Computed values

| Crystal | Method | Remark | Shortest Fe-Fe distance [Å] |
|---|---|---|---|
| Σ5 (310)[001] symmetric tilt grain boundary in bcc Fe | r²SCAN | r2SCAN probably overstates its magnetism | 2.37 |